DFT results

the gas-phase dissociative electron attachment e⁻ + TiCl(OMe)2 → Ti(OMe)2⁻ + Cl | CCSD(T)//ωB97X-D3(BJ) (remark: not checked against measurements) | 0 K thermochemical limit for the reaction: 4.42 eV
gas-phase ion-pair formation e⁻ + MeOH → OCH3⁺ (rearranged) + H⁻ + e⁻, parent molecule: methanol | r²SCAN-D4//ωB97X-D3(BJ) (remark: not checked against measurements) | 0 K thermochemical limit for the reaction: 10.91 eV
the gas-phase dissociative electron attachment e⁻ + TaFCl2 → TaCl2 + F⁻ | B2GP-PLYP-D3(BJ)//ωB97X-D3(BJ) (remark: not checked against measurements; a ground state's spin is unsure) | 0 K thermochemical limit for the reaction: 3.07 eV
electron-impact ion-pair formation from gas-phase TeBr2 giving TeBr⁺ and Br⁻ | PBE0-D3(BJ)//ωB97X-D3(BJ) (remark: not checked against measurements) | 0 K thermochemical limit for the reaction: 7.48 eV
gas-phase ion-pair formation e⁻ + Al(NEtMe2) → Al⁻ + NEtMe2⁺ + e⁻ | ωB97M-V//ωB97X-D3(BJ) (remark: not checked against measurements) | 0 K thermochemical limit for the reaction: 7.86 eV
dissociative (e,2e) reaction of gas-phase CHF2CF2CHF2 leading to neutral CHF2CFCHF2 and the F⁺ ion, parent molecule: 1,1,2,2,3,3-hexafluoropropane | r²SCAN-D4//ωB97X-D3(BJ) | 0 K thermochemical limit for the reaction: 22.38 eV
gas-phase ion-pair formation e⁻ + GaMe(NHMe) → Ga(NHMe)⁺ + CH3⁻ + e⁻ | CCSD(T)//ωB97X-D3(BJ) (remark: not checked against measurements) | 0 K thermochemical limit for the reaction: 9.01 eV
gas-phase dissociative ionization e⁻ + MoCpMe(CO) → MoCp(CO) + CH3⁺ + 2 e⁻ | r²SCAN-D4//ωB97X-D3(BJ) (remark: not checked against measurements; a ground state's spin is unsure) | 0 K thermochemical limit for the reaction: 12.53 eV